DFT results

- baddeleyite-type HfO2, H_i–W_Hf pair, spin magnetic moments of 1 and 2 μB in charge states +2 and +1, respectively, metastable in charge state +1: DD-r2SCAN (remark: the pair isn't bound at some charges; the host also self-traps holes; from an extrapolated curve; such barriers missed their lab check, and real ones can be far lower) ΔEb for hole capture, q = +1 (classical, from potential energy curves along the configuration coordinate) 1.71 eV
- ordered Hf0.5Zr0.5O2 (Pc), Y_Zr–Ta_Hf pair, polar orthorhombic phase, Hf and Zr in alternate (001) planes, charge +1, spin 1/2, about C1 symmetry, nucleus: O with 2 Hf at 2.11 to 2.16 Å, 1 Y at 2.38 Å and 1 O at 2.39 Å, with the most spin: PBEsol on HSE06 geometries (remark: a lower, rearranged state exists) Fermi contact hyperfine coupling a_iso of ¹⁷O -25.2 MHz, anisotropic ¹⁷O hyperfine coupling constant b (A∥ = a + 2b) -71.2 MHz, e²qQ/h for ¹⁷O -7.11 MHz, Voronoi atomic spin population ρ 0.470 electrons
- bare (0001)-oriented slab of hexagonal La2O3, surface O atom (bonded to H and 3 La; 0.5 Å above the adsorbate-free surface's top heavy atom) beside reacted EtSH (split into C2H5S (on La) and H (on O)), adsorption density 0.83 nm⁻²: HSE06 ΔSCF on r2SCAN+rVV10 geometries (remark: its lab check passed, but had no case like this; other products may be lower; a little less sure, as it converged slowly) BE(O 1s) relative to E_vac of the surface prior to adsorption (single-line experimental calibration) 536.09 eV
- β-Si3N4(0001) with 6.0 NH2 and 6.0 NH per nm², band of the twist of NH2 bonded to Hf and Si (mixed with the rock of NH2 bonded to Hf and Si; one mode per cell) at the reacting site after the step N-Hf(NH2)(NEtMe)2* + NH3 → N-Hf(NH2)2(NEtMe)* + HNEtMe (earlier: Hf(NEtMe)4 binds at N-H and loses NEtMe as HNEtMe, then NH3 replaces the grafted group's NEtMe with NH2, releasing HNEtMe), 1.5 nm² cell: DFT-PBEsol (remark: such values missed their lab check in r2SCAN+rVV10; the product may have lower forms) harmonic vibrational wavenumber ν̃ 883 1/cm
- bare anatase TiO2 (101) slab, reaction AlMe2* → AlMe* + Me* (further dissociation; following AlMe3 → AlMe2* + Me*; the grafted Al is bonded to two O of the surface), surface cell area 1.16 nm²: rev-vdW-DF2//r2SCAN+rVV10 (remark: not checked against measurements) forward reaction barrier, Ea,fwd 0.73 eV, reverse reaction barrier 0.09 eV
- the reaction Ru(cymene)(tmm)* → Ru(tmm)* + cymene* on Ru(0001) precovered with 10.1 H per nm², 1.59 nm² cell, cymene: p-cymene, tmm: trimethylenemethane: harmonic transition-state theory on RPBE//rev-vdW-DF2 (remark: the search may have missed a lower arrangement of the layer; DFT didn't follow the whole path; may be too fast, as any rise to the separated fragments isn't counted; the reactant is unbound in this method, so this means little) log10 of the forward rate coefficient in s⁻¹ at 200 °C 4.3, log10 of the forward rate coefficient in s⁻¹ at 300 °C 5.8, log10 of the forward rate coefficient in s⁻¹ at 400 °C 6.9
- reactant complex of the gas-phase reaction MoH2Cp2 + C6H5OH → MoH2(OC6H5)Cp + CpH, singlet; second reactant: a molecular model of a phenolic hydroxyl; surface modeled: an oxidised carbon mask, or a resist: ωB97X-D3(BJ) H–C separation for the bond created by the reaction 2.70 Å, H–C Mayer BO (bond made in the reaction) 0.00
- Ti2CN (I41/amd), F trapped at a vacancy of C, F next to 6 Ti, one N atom moved from its own site to a site of C: r2SCAN+rVV10 on rescaled r2SCAN geometries (remark: not checked against measurements; the lowest interstitial has a host atom off its site, which may take a high barrier to reach; in the undisturbed crystal it would dissolve less, bind to vacancies much more strongly and perhaps move faster; the lone vacancy reconstructs, with one N atom moved from its own site to a site of C) vacancy trapping energy of interstitial fluorine neglecting zero-point energy (positive when trapping is favorable) 5.19 eV, zero-point-corrected vacancy binding energy E_bind of interstitial F (ZPE from r2SCAN, positive when binding is favorable) 5.20 eV
- zincblende AlAs (F-43m), C_As center, charge -1, Td symmetry, local vibrational mode: the highest of 4, 3-fold degenerate: PBEsol at r2SCAN's lattice harmonic frequency calculated in the 64-atom host supercell with one k-point 608 1/cm
- reaction Pt(CH3)2(CO)2(g) + HCHO(g) → Pt(s) + 3 CO(g) + 2 CH4(g): RPBE//rev-vdW-DF2 (remark: this method missed its lab check, putting depositions too far uphill) ZPE-uncorrected reaction energy (electronic energies only) -0.35 eV, Gibbs free energy of reaction at 200 °C and 1 bar partial pressure of each gas -2.26 eV, Gibbs free energy of reaction at 300 °C and 1 bar partial pressure of each gas -2.63 eV, Gibbs free energy of reaction at 400 °C and 1 bar partial pressure of each gas -2.99 eV
- [Ca(H3SiO4)(H2O)6]⁺(aq) = [Ca(H2SiO4)(H2O)6](aq) + H⁺(aq), ligand, in any protonation state: silicate: ωB97M-V/SMD//B3LYP-D4 with 12 explicit outer waters (remark: this method missed its lab check; the method's mean absolute error on like measurements is 1.6 log units) pK_a at 25 °C 11.6, standard Gibbs free energy change for the reaction at 25 °C 66.2 kJ/mol
- TaB2 (P6/mmm), Si hopping between interstitial positions: DFT-r2SCAN (remark: not checked against measurements; the ideal crystal is unstable in this method) energy cost of the true interstitial over the most stable form, where it replaces a host atom on its site 3.21 eV
- the gas-phase protolysis Ta(CH3)3Cl2 + PH3 → Ta(CH3)2(PH2)Cl2 + CH4: ωB97M-V//ωB97X-D3(BJ) (remark: this method missed its lab check on activation energies) enthalpy of activation at 298 K (singlet pathway, from separated reactants) 99.4 kJ/mol
- amorphous ternary oxide containing indium and gallium in a mole ratio of 1 to 1, O atom (bonded to 2 In and 1 Ga; 2.69 Å from the defect) (the higher in coupling of 2 such) at an O vacancy holding two H (charge 0; as two H on metals; the missing O was bonded to 3 In and 1 Ga; nearest metals In at 1.9 Å, In at 2.1 Å, Ga at 2.4 Å, In at 2.5 Å and In at 3.9 Å): HSE06 on r2SCAN geometries (remark: such values missed their lab check; a learned potential made the glass) ¹⁷O QCC (C_Q) 4.64 MHz
- Ti at an interstitial site near the interface between (001)-oriented silicon and its SiO2 overlayer in model 2, 1.0 Å into the Si from interface 1, bonded to 3 O + 1 Si at charge +2, bonded to 3 O + 1 Si at charge -1: DFT-r2SCAN (remark: one site in one model; not converged with the cell's size) U_eff = E(q+1) + E(q−1) − 2E(q) at q = +1 1.26 eV
- Sb on Ru's site in amorphous Ru37Ta37N26, mean over sites: DFT-r2SCAN (remark: not checked against measurements; a learned potential made the glass; only 1 site gave a value; sites were chosen for an easy hop of the host's atom) binding energy to a neighboring Ru vacancy (positive = attractive) -0.11 eV
- bulkward diffusion of F at RuSi(110) with the CsCl structure (Ru/Si termination), 1.4 F/nm², most stable site at depth ≤ 2.15 Å → most stable site at 2.15–4.3 Å depth: rev-vdW-DF2 (remark: not checked against measurements; the shallow and deep sites lie at nearly one depth; a host atom moved far off its site; metastable, as a structure with a displaced host atom lies lower) Ea (overall, without ZPE) 0.04 eV
- a single Hf adatom at an A step (with a square microfacet) of Co(0001): transition-state theory on RPBE (remark: the same calculation in r2SCAN+rVV10 missed its lab check on barriers) rate constant k(25 °C) per path for terrace hops 2.3e+09 s⁻¹, rate constant k(100 °C) per path for terrace hops 8.3e+09 s⁻¹, rate constant k(250 °C) per path for terrace hops 3.7e+10 s⁻¹
- the aqueous cleavage of the Si-N bond of SiF3-NHSiH3 (a cluster model of silicon nitride) by water, 4 further explicit waters, in pure water, associative path: ωB97M-V/SMD//B3LYP-D4 (remark: this method missed its lab check; rough, as its top isn't a saddle; ωB97M-V's Si-N barriers are far below those from measured etch rates) gas-phase electronic term ΔE‡_gas of the Gibbs energy of activation at 25 °C -35.8 kJ/mol, ΔΔG‡_solv (continuum model, 25 °C) 2.8 kJ/mol, ΔZPVE term in ΔG‡ (25 °C) 7.3 kJ/mol, thermal enthalpy part of the Gibbs energy barrier at 25 °C 0.0 kJ/mol, entropy term (-TΔS) of the free energy barrier at 25 °C 48.9 kJ/mol
- amorphous ternary oxide containing indium and gallium in a mole ratio of 1 to 2, Ga atom (bonded to 4 O; 3.40 Å from the defect) at an O vacancy holding two H (charge 0; as two H on metals; the missing O was bonded to 2 In and 1 Ga; nearest metals Ga at 1.9 Å, Ga at 2.7 Å, In at 2.9 Å, Ga at 3.2 Å and In at 3.3 Å): HSE06 on r2SCAN geometries (remark: such values missed their lab check; a learned potential made the glass) NQCC C_Q for Ga-71 25.7 MHz
- rutile SnO2 (P42/mnm), Vac_Sn–Nb_Sn pair, charge -2, spin 1/2, about C1 symmetry, nucleus: Sn with 6 O at 2.02 to 2.07 Å, 2.06 Å from the atom with the most spin: r2SCAN on HSE06 geometries (remark: the isotropic part lacks core polarization) a_iso(¹¹⁹Sn) 262 MHz, axial component b of the tin-119 hyperfine tensor (A∥ = A_iso + 2b) 5.45 MHz
- amorphous InGaZnO4 slab bearing 6.9 OH per square nanometer of surface, band of the rock of CH3 bonded to C (mixed with the rock of CH2 bonded to C and N; the higher in wavenumber of 2 such; one mode per cell) at the reacting site before the step O-SiH2(NEt2)* + H2O → O-SiH2(OH)* + HNEt2 (earlier: SiH2(NEt2)2 binds at O-H and loses NEt2 as HNEt2), 1.2 nm² supercell: r2SCAN+rVV10 (remark: one small patch, and a learned potential made the glass) assigned motion's contribution to the vibrational band 46 %
- otherwise H-covered 3C-SiC(001)-2×1, reaction SiH2Cl* + H* → SiH2* + HCl(g) (elimination from an adsorbed fragment; the group's Cl leaves with the other site's H, and its Si atom bonds to that site) at the two atoms of one dimer (Si-SiH2Cl and Si-H), surface cell area 1.52 nm²: RPBE//r2SCAN+rVV10 (remark: not checked against measurements; other bonds change too) reaction energy with products at infinite separation 2.23 eV, ΔEr to the adsorbed product state, prior to desorption 2.26 eV, energy needed to release the adsorbed product into the gas phase -0.03 eV
- hexagonal BN, Si_B–O_N pair, at the measured lattice, charge -1, spin 1/2, about C1 symmetry, nucleus: B with 3 N at 1.42 to 1.46 Å, 2.58 Å from the atom with the most spin: DD-PBE0 on HSE06 geometries (remark: this charge is never the stable one) isotropic ¹¹B hyperfine coupling constant 7.19 MHz, axial part b of the boron-11 hyperfine tensor (where A∥ = a + 2b) 0.71 MHz, ¹¹B quadrupolar coupling constant CQ 3.73 MHz, Voronoi atomic spin population ρ 0.008 electrons
- AlSb (F-43m), mode I cleavage on (100), split across an interplanar gap of 1.54 Å, exposing aluminum on one face and antimony on the opposite face: DFT-r2SCAN (remark: on a k-mesh that may miss the band edges) theoretical band gap at a rigid opening of 0.15 Å 1.40 eV, theoretical band gap at a rigid opening of 0.3 Å 1.20 eV, theoretical band gap at a rigid opening of 0.45 Å 0.94 eV, theoretical band gap at a rigid opening of 0.6 Å 0.63 eV, theoretical band gap at a rigid opening of 0.8 Å 0.12 eV, theoretical band gap at a rigid opening of 1.05 Å 0.00 eV
- theta-Al2O3, H_i–Hf_Al pair, charge -1, Cs symmetry, local vibrational mode: the highest of 3: PBEsol at r2SCAN's lattice harmonic frequency calculated in the 100-atom host supercell with one k-point 1656 1/cm
- zincblende InP (F-43m), Fe_In center, most stable geometry for each charge state: DD-r2SCAN relaxation volume of the defect with charge 0 -12.3 Å3, dE_f/dε for biaxial strain in the (001) plane, tension positive, q = 0 50 meV/%, strain derivative of the defect formation energy under uniaxial tension along [110], charge state 0 25 meV/%
- hydrogenated a-Si containing 10 atomic percent hydrogen (represented by H12Si108), reaction Si-H + HCl → Si-Cl + H2 of one molecule with one Si-H bond, one 1.49 Å bond taken as representative, with the attacked Si bonded to 2 H and 2 Si and the leaving H bonded to 1 Si: transition-state theory on r2SCAN+rVV10 (remark: not checked against measurements; a learned potential made the glass; may be several orders of magnitude too high; no tunnelling or back reaction) intrinsic rate constant at 25 °C with the molecule in place at the bond (log10 of the value in s⁻¹) 12.0
- a-In–Ga–Zn–O with cation ratio In:Ga:Zn = 1:2:1, Zn atom (bonded to 4 O and 1 H; to 6 O without the defect; 1.79 Å from the defect) at an O vacancy with one H 3.3 Å away (charge -1; as H on metal; the missing O was bonded to 2 Ga and 1 Zn; the metals nearest to the vacant site are In at 1.5 Å, Ga at 1.8 Å, Zn at 2.1 Å, In at 3.2 Å and Ga at 3.3 Å): HSE06 on r2SCAN geometries (remark: such values missed their lab check; a learned potential made the glass; metals trap two of the electrons, and in HSE06 such forms are almost never as stable as charge +1) C_Q(⁶⁷Zn) 14.0 MHz
- Rh(100) + 3.5 Cl/nm² (adsorbed on the bare surface), surface unit cell of 1.15 nm²: rev-vdW-DF2//r2SCAN+rVV10 (remark: r2SCAN+rVV10 missed its lab check on level shifts) Φ 5.08 eV, ΔΦ relative to the unmodified surface -0.30 eV
- As-site-doped AlAs (F-43m) with 3.4×10²⁰ Te atoms per cm³ (1.56% of that sublattice), non-SOC calculation, ordered array of neutral impurities, host at its undoped r2SCAN lattice constants: HSE06 on r2SCAN geometries (remark: not checked against measurements) Fermi velocity relative to that of the undoped band, corrected for supercell zone folding 1.01, band-unfolding weight on the Fermi surface 97 %, projection of the band onto Te atoms at the Fermi surface 1.8 %, projection of the pristine host band onto the atom the dopant replaces, at the Fermi surface 0.6 %
- Ni3Si (Pm-3m), P_i center, in equilibrium with PH3 and H2 at 1 bar each, compound phases excluded: PBEsol on rescaled r2SCAN geometries (remark: not checked against measurements; the small cell strains the interstitial, raising its energy) base-10 logarithm of the solid solubility of phosphorus at 100 °C in atoms per matrix atom -35.1, base-10 logarithm of the solid solubility of phosphorus at 400 °C in atoms per matrix atom -18.9, base-10 logarithm of the solid solubility of phosphorus at 800 °C in atoms per matrix atom -11.2